DFT results

[r2SCAN+rVV10] non-crystalline Si–Zr–Al–O (25.7 at.% Si, 5.1 at.% Zr, 3 at.% Al and 66.2 at.% O) (remark: a learned potential made the glass; the cells have voids): electronic contribution to the dielectric constant = 2.46, static dielectric constant = 5.24
[r2SCAN+rVV10] amorphous Hf67Y33 oxynitride with 22% N (remark: a learned potential made the glass): electronic contribution to the dielectric constant = 4.82, static dielectric constant = 21.1
[r2SCAN+rVV10] non-crystalline Ta–Al–Zr–O (26.1 at.% Ta, 1.8 at.% Al, 1.5 at.% Zr and 70.7 at.% O) (remark: a learned potential made the glass): electronic contribution to the dielectric constant = 4.27, static dielectric constant = 21.0
[r2SCAN+rVV10] non-crystalline Ti–Te–O (4.3 at.% Ti, 29 at.% Te and 66.7 at.% O) (remark: a learned potential made the glass): electronic contribution to the dielectric constant = 4.75, static dielectric constant = 29.6
[r2SCAN+rVV10] non-crystalline Si–Ge–Ca–O (28.1 at.% Si, 3.4 at.% Ge, 2.7 at.% Ca and 65.8 at.% O) (remark: a learned potential made the glass; the cells have voids): electronic contribution to the dielectric constant = 2.28, static dielectric constant = 4.70
[r2SCAN+rVV10] amorphous Al95Hf5 oxide (remark: a learned potential made the glass): electronic contribution to the dielectric constant = 2.92, static dielectric constant = 8.99
[r2SCAN+rVV10] non-crystalline Hf–Al–O (28.8 at.% Hf, 5.5 at.% Al and 65.8 at.% O) (remark: a learned potential made the glass): electronic contribution to the dielectric constant = 4.23, static dielectric constant = 18.0
[r2SCAN+rVV10] non-crystalline Mg–Hf–Zr–O (17.6 at.% Mg, 12.2 at.% Hf, 9.4 at.% Zr and 60.8 at.% O) (remark: a learned potential made the glass): electronic contribution to the dielectric constant = 3.90, static dielectric constant = 19.8
[r2SCAN+rVV10] non-crystalline SiSe (atomic ratio Si:Se = 27:73) (remark: a learned potential made the glass): electronic contribution to the dielectric constant = 4.71, static dielectric constant = 5.78
[r2SCAN+rVV10] non-crystalline Si–P–O (22.2 at.% Si, 9.5 at.% P and 68.3 at.% O) (remark: a learned potential made the glass): electronic contribution to the dielectric constant = 2.26, static dielectric constant = 4.32
[r2SCAN+rVV10] amorphous Si81Ca19 oxide (remark: a learned potential made the glass; the cells have voids): electronic contribution to the dielectric constant = 2.36, static dielectric constant = 5.45
[r2SCAN+rVV10] non-crystalline Si–Al–O–N (29 at.% Si, 11.3 at.% Al, 29.3 at.% O and 30.5 at.% N) (remark: a learned potential made the glass): electronic contribution to the dielectric constant = 3.29, static dielectric constant = 7.33
[r2SCAN+rVV10] non-crystalline In–Sn–Si–O (25.6 at.% In, 8.6 at.% Sn, 3.4 at.% Si and 62.4 at.% O) (remark: a learned potential made the glass): electronic contribution to the dielectric constant = 4.23, static dielectric constant = 14.4
[r2SCAN+rVV10] non-crystalline Al–Hf–Si–O–N (21.9 at.% Al, 9.5 at.% Hf, 8.4 at.% Si, 43.4 at.% O and 16.9 at.% N) (remark: a learned potential made the glass): electronic contribution to the dielectric constant = 3.59, static dielectric constant = 11.2
[r2SCAN+rVV10] non-crystalline Nb–Ta–Ti–Te–O (15.3 at.% Nb, 5.1 at.% Ta, 3.6 at.% Ti, 6 at.% Te and 70.1 at.% O) (remark: a learned potential made the glass): electronic contribution to the dielectric constant = 4.59, static dielectric constant = 24.4
[r2SCAN+rVV10] non-crystalline Zn–In–Ga–O (18.8 at.% Zn, 14.4 at.% In, 10.5 at.% Ga and 56.2 at.% O) (remark: a learned potential made the glass): electronic contribution to the dielectric constant = 4.21, static dielectric constant = 14.2
[r2SCAN+rVV10] amorphous Ge22In14S58Se6 (remark: a learned potential made the glass): electronic contribution to the dielectric constant = 5.57, static dielectric constant = 11.5
[r2SCAN+rVV10] amorphous Sb33Ge14Te53 (remark: a learned potential made the glass): electronic contribution to the dielectric constant = 21.3, static dielectric constant = 44.3
[r2SCAN+rVV10] non-crystalline Si–Al–O–N (26.4 at.% Si, 13 at.% Al, 36.9 at.% O and 23.6 at.% N) (remark: a learned potential made the glass): electronic contribution to the dielectric constant = 3.11, static dielectric constant = 7.20
[r2SCAN+rVV10] non-crystalline Zn–W–Ge–O (24 at.% Zn, 7.8 at.% W, 7 at.% Ge and 61.2 at.% O) (remark: a learned potential made the glass): electronic contribution to the dielectric constant = 3.77, static dielectric constant = 12.4
[r2SCAN+rVV10] amorphous Si40Al31Hf29 oxide (remark: a learned potential made the glass): electronic contribution to the dielectric constant = 2.94, static dielectric constant = 8.65
[r2SCAN+rVV10] non-crystalline La–Zr–Ti–O (14.3 at.% La, 11.1 at.% Zr, 10.4 at.% Ti and 64.3 at.% O) (remark: a learned potential made the glass): electronic contribution to the dielectric constant = 4.65, static dielectric constant = 27.9
[r2SCAN+rVV10] amorphous Zr54La38Ba8 oxide (remark: a learned potential made the glass): electronic contribution to the dielectric constant = 4.31, static dielectric constant = 22.9
[r2SCAN+rVV10] non-crystalline Nb–Ta–Hf–O (15.6 at.% Nb, 10.7 at.% Ta, 2.6 at.% Hf and 71.1 at.% O) (remark: a learned potential made the glass): electronic contribution to the dielectric constant = 4.38, static dielectric constant = 23.7